At the optB88-vdW//r2SCAN+rVV10 level, the reaction benzaldehyde → C7H6O(CH3)* (in which the surface's Si-C bond parts, with what it took from the surface in brackets) on methylated amorphous SiO2 (a model of SiOCH), with 2.8 Si-CH3 and 1.4 OH per nm² (1.45 nm² cell) (remark: r2SCAN+rVV10 missed its lab check on barriers; a lower, reacted state exists; one patch of a glass that a learned potential made; the slab may have a lower form) shows a barrier height measured from the adsorbed state of 3.03 eV.